* second transition state in the aqueous cleavage of the Zr-N bond of ZrF3-NHZr(OH)3 (a cluster model of the oxidised surface of a nitride of Zr) by HF with H3O⁺, 3 further explicit waters, etchant at 1 mol/L, its parts already together, a path on which the metal first binds the new group; at this point: Zr-N breaks and H transfer: B3LYP-D4/C-PCM length of the Zr–N bond to the leaving group 3.402 Å, imag. freq. (abs. value) 31 cm⁻¹
* gas-phase reaction Zr(N(CH3)2)4 + cyclo[NHSiH2NHSiH2] → Zr(NHSiH2NHSiH2N(CH3)2)(N(CH3)2)3, second reactant: a molecular model of a silazane ring of two Si; surface modeled: silicon nitride: ωB97X-D3(BJ) (remark: the new group bends back onto the metal, which a surface may not allow) internuclear distance R(Zr-N) of the ruptured bond in the reaction product 2.58 Å, residual Zr···N Mayer bond order in the product after cleavage of that bond 0.19, newly formed Zr–N bond distance in the product 2.12 Å, Zr–N Mayer bond order in the product (new bond) 0.87, newly formed Si–N bond distance in the product 1.77 Å, Si–N Mayer bond order in the product (new bond) 0.89